Calculated properties

At the GGA-PBEsol level, the Ir-Ni-Cu compound IrNi$_3$Cu$_3$ (I4mm, no. 107) (remark: doubtful) shows an electronic density of states near the Fermi level (within about 0.2 eV) of 1.142 states/eV per atom and a largest local magnetic moment (spin contribution) of 0.592 Bohr magnetons.